{"compound": "α-GeTe", "system": "substitutional N impurity at the Te site", "method": "r2SCAN+rVV10", "r_min(N–Ge), charge state q = -3 [Å]": 1.90, "magnitude of the N displacement from its lattice site for defect charge -3 [Å]": 1.20}